DFT (LDA) run on PdHf2Si2(1 0 0) slab (Immm, #71), d_slab = 7.6 Å finished: electronic density of states near the Fermi level (within about 0.2 eV) = 0.793 states/eV per atom
DFT-PBEsol run on SnNiPdZr (F-43m, #216) finished: electronic density of states near the Fermi level (within about 0.2 eV) = 0.518 states/eV per atom, mean carrier speed at the Fermi energy = 4.089 10⁵ m/s, G_VRH = 30.59 GPa, Young's modulus E in the Hill approximation = 86.34 GPa, elastic constant C11 = 174.5 GPa, elastic constant C12 = 156.0 GPa
WC run on Al2Ag2Ba (P4/nmm, #129) finished: electronic density of states near the Fermi level (within about 0.2 eV) = 0.671 states/eV per atom
DFT-PBEsol run on Pt4Ti (Imma, #74) finished: electronic density of states near the Fermi level (within about 0.2 eV) = 0.642 states/eV per atom
DFT-PBEsol run on ordered Hf0.8Zr0.2Co(1 1 0) slab (P4/mmm, #123), d_slab = 6.6 Å (remark: doubtful) finished: electronic density of states near the Fermi level (within about 0.2 eV) = 0.734 states/eV per atom
WC run on Zn2AuY3(1 1 0) slab (P4/mmm, #123), d_slab = 10.0 Å finished: electronic density of states near the Fermi level (within about 0.2 eV) = 0.878 states/eV per atom
r2SCAN+rVV10 run on WNi4 (I4/m), (101) surface, 6.0 Å film finished: electronic density of states near the Fermi level (within about 0.2 eV) = 1.146 states/eV per atom
HISS run on Ag4Zn5Al (P4/mmm), (110) surface, 5.9 Å film (remark: doubtful) finished: electronic density of states near the Fermi level (within about 0.2 eV) = 0.285 states/eV per atom